DFT (PBE) run on Ag2Sb2S3Te3 (Cm) finished: ΔEf = 0.0 eV/atom
PW91 run on SnSiGeC (#160) finished: ΔEf = 0.4 eV/atom
DFT (LDA) run on Ge3SSe2 (Immm) (remark: doubtful: it includes the strain energy of another functional's geometry) finished: ΔEf = -0.3 eV/atom
DFT (PBEsol) run on Zn2Sn3O8 (C2/m) finished: ΔEf = -1.6 eV/atom
PET-OMat-S (machine-learned potential) run on Pt2Ge (#62) finished: ΔEf = -0.3 eV/atom
DFT (LDA) run on GaAlN2 (#10) (remark: doubtful: it includes the strain energy of another functional's geometry) finished: ΔEf = -0.9 eV/atom
SCAN run on Mn2NiCu (R3m) (remark: doubtful: it includes the strain energy of another functional's geometry) finished: ΔEf = 0.3 eV/atom
DFT (r2SCAN) run on Sr2ZrSnO6 (#225) finished: ΔEf = -3.0 eV/atom
optB88-vdW run on Ta2HfNbCo6Ge2 (#156) finished: ΔEf = -0.4 eV/atom
RPBE run on Fe2CuAl (#47) (remark: doubtful: it includes the strain energy of another functional's geometry) finished: ΔEf = -0.1 eV/atom
PET-OMat-S (machine-learned potential) run on YSc3In3N7 (#107) finished: ΔEf = -0.9 eV/atom
MACE-MPA-0 (machine-learned potential) run on PbSi2Ge3 (#8) finished: ΔEf = 0.2 eV/atom
LAK run on ScInAlN3 (P-3m1), P-3m1 order with 17% unlike pairs (remark: doubtful: it includes the strain energy of another functional's geometry) finished: ΔEf = -1.0 eV/atom
DFT (PBEsol) run on Y3InAlN5 (#8) (remark: doubtful: it includes the strain energy of another functional's geometry) finished: ΔEf = -1.2 eV/atom
MACE-MPA-0 (machine-learned potential) run on Li2LaSn (#225) finished: ΔEf = -0.5 eV/atom
DFT (LDA) run on hexagonal Ti3Sn finished: ΔEf = -0.4 eV/atom